Calculated properties

Q: What does r²SCAN+rVV10 shifted to the HSE06 gap give for C16H19BrFeO3 in P21?
A: The refractive index at 589 nm (at 25° from c) is 1.68, the refractive index at 589 nm (at 28° from a) is 1.72 and the refractive index at 589 nm (along b) is 1.74.

Q: What does DFT-r2SCAN give for SrPt<sub>12</sub>B<sub>6</sub> (strontium platinum boride) in R-3m?
A: The electrons per atom (filled shells, Pt 5d) is 8.9, the band centre from the Fermi level (filled shells, Pt 5d) is -3.95 eV, the electrons per atom (filled shells, B 2p) is 2.5 and the band centre from the Fermi level (filled shells, B 2p) is -5.31 eV.